Computed values

With r2SCAN, we obtain for the niobium vanadium nickel phosphide Nb₄VNi₄P₄ (space group No. 87) an elastic constant C16 of 0.1 GPa.

With r2SCAN, we obtain for antiperovskite Ca₃GeN an elastic constant C11 of 112 GPa, an elastic constant C12 of 35.0 GPa and an elastic constant C44 of 45.6 GPa.

Calculations on CrCoRuSi (space group F-43m) with r2SCAN yield an elastic constant C11 of 306 GPa, an elastic constant C12 of 222 GPa and an elastic constant C44 of 148 GPa.

With r2SCAN, we obtain for the La-Ni-Zn compound LaNi₂Zn₉ (space group No. 141) an elastic constant C11 of 160 GPa, an elastic constant C12 of 95.2 GPa, an elastic constant C13 of 58.4 GPa, an elastic constant C33 of 187 GPa, an elastic constant C44 of 43.3 GPa and an elastic constant C66 of 45.7 GPa.

With r2SCAN+rVV10, we obtain for BaFe2Se3 (space group Pm) an elastic constant C11 of 48.2 GPa, an elastic constant C12 of 25.2 GPa, an elastic constant C13 of 23.3 GPa, an elastic constant C22 of 89.9 GPa, an elastic constant C23 of 34.3 GPa and an elastic constant C33 of 57.6 GPa.

With r2SCAN, we obtain for AgPd(SO₄)₂ (space group No. 12) an elastic constant C11 of 80.6 GPa, an elastic constant C12 of 33.5 GPa, an elastic constant C13 of 30.1 GPa, an elastic constant C22 of 167 GPa, an elastic constant C23 of 56.6 GPa and an elastic constant C33 of 83.2 GPa.

With r2SCAN+rVV10, we obtain for C₃H₃CsN₂O₃S (space group No. 14) an elastic constant C46 of 2.6 GPa.

Calculations on Sc2Rh4ZnAl (space group P4/mmm) with r2SCAN yield an elastic constant C11 of 279 GPa, an elastic constant C12 of 120 GPa, an elastic constant C13 of 123 GPa, an elastic constant C33 of 274 GPa, an elastic constant C44 of 80.6 GPa and an elastic constant C66 of 78.4 GPa.

With r2SCAN+rVV10, we obtain for the rubidium lithium cerium selenide Rb₂Li₂CeSe₄ (space group No. 12) an elastic constant C44 of 11.9 GPa, an elastic constant C55 of 16.6 GPa, an elastic constant C66 of 23.1 GPa, an elastic constant C15 of 0.0 GPa, an elastic constant C25 of -0.6 GPa and an elastic constant C35 of 2.6 GPa.

With r2SCAN, we obtain for ScMgCu4In2 (space group P4/mmm) an elastic constant C11 of 182 GPa, an elastic constant C12 of 29.2 GPa, an elastic constant C13 of 84.8 GPa, an elastic constant C33 of 130 GPa, an elastic constant C44 of 71.6 GPa and an elastic constant C66 of 19.6 GPa.

With r2SCAN, we obtain for the Nb-Fe-Al compound NbFe₃Al₂ (space group No. 12) an elastic constant C46 of 34.9 GPa.

Calculations on the Pd-Ag-Au compound Pd₃Ag₃Au₂ (space group No. 47) with r2SCAN yield an elastic constant C11 of 174 GPa, an elastic constant C12 of 118 GPa, an elastic constant C13 of 136 GPa, an elastic constant C22 of 175 GPa, an elastic constant C23 of 132 GPa and an elastic constant C33 of 169 GPa.

Calculations on FeSb₂Se₄ (space group No. 12) with r2SCAN+rVV10 yield an elastic constant C11 of 59.9 GPa, an elastic constant C12 of 30.3 GPa, an elastic constant C13 of 17.2 GPa, an elastic constant C22 of 88.1 GPa, an elastic constant C23 of 17.2 GPa and an elastic constant C33 of 31.0 GPa.

With r2SCAN+U, we obtain for AuV2O6 (space group P-1) an elastic constant C24 of 27.0 GPa, an elastic constant C25 of -8.2 GPa, an elastic constant C26 of 6.3 GPa, an elastic constant C34 of 32.9 GPa, an elastic constant C35 of -24.2 GPa and an elastic constant C36 of -10.2 GPa.

With r2SCAN, we obtain for the lanthanum yttrium palladium silicide LaYPd₅Si₂ (space group No. 123) an elastic constant C11 of 171 GPa, an elastic constant C12 of 99.9 GPa, an elastic constant C13 of 106 GPa, an elastic constant C33 of 189 GPa, an elastic constant C44 of 57.6 GPa and an elastic constant C66 of 44.7 GPa.

Calculations on CaAsP (space group No. 6) with r2SCAN yield an elastic constant C46 of 2.6 GPa.

With r2SCAN, we obtain for Ca2Al3Ge (space group Pmm2) an elastic constant C44 of 28.5 GPa, an elastic constant C55 of 49.7 GPa and an elastic constant C66 of 29.2 GPa.

Calculations on Zr4Zn (space group I4/m) with r2SCAN yield an elastic constant C16 of -20.2 GPa.

Calculations on the barium selenide Ba₄Se₃ (space group No. 166) with r2SCAN+rVV10 yield an elastic constant C11 of 46.7 GPa, an elastic constant C12 of 18.7 GPa, an elastic constant C13 of 17.7 GPa, an elastic constant C33 of 47.0 GPa, an elastic constant C44 of 5.7 GPa and an elastic constant C14 of -0.7 GPa.

Calculations on the nickel gold phosphide Ni₃AuP₈ (space group No. 148) with r2SCAN yield an elastic constant C11 of 270 GPa, an elastic constant C12 of 69.2 GPa, an elastic constant C13 of 96.9 GPa, an elastic constant C33 of 256 GPa, an elastic constant C44 of 125 GPa and an elastic constant C14 of 32.6 GPa.

Calculations on the lanthanum zinc selenide La₂ZnSe₄ (space group No. 227) with r2SCAN+rVV10 yield an elastic constant C11 of 79.7 GPa, an elastic constant C12 of 43.2 GPa and an elastic constant C44 of 20.9 GPa.

Calculations on LiNdGeO₄ (space group No. 60) with r2SCAN yield an elastic constant C44 of 62.1 GPa, an elastic constant C55 of 74.8 GPa and an elastic constant C66 of 75.5 GPa.

Calculations on ZrCu4Si2 (space group P42/mnm) with r2SCAN yield an elastic constant C11 of 218 GPa, an elastic constant C12 of 134 GPa, an elastic constant C13 of 115 GPa, an elastic constant C33 of 256 GPa, an elastic constant C44 of 86.8 GPa and an elastic constant C66 of 86.4 GPa.

Calculations on the thallium chromium selenide Tl₃CrSe₄ (space group No. 217) with r2SCAN+rVV10 yield an elastic constant C11 of 50.0 GPa, an elastic constant C12 of 19.2 GPa and an elastic constant C44 of 6.2 GPa.